DFT results

Compound; Space group; System; Theory; Remark; Surface energy γ [J/m²]
ScZrN₂ (112̄0); R3̄m, rhombohedral; 4.8-Å-thick slab; HSE12s; doubtful: it includes the strain energy of another functional's geometry; 3.24